First-principles data

crystal  symmetry  case  theory  calculated lowest direct band-gap energy E_dir [eV]
GeO5W  I4mm  at p = 4 GPa  HSE06@PBE  4.167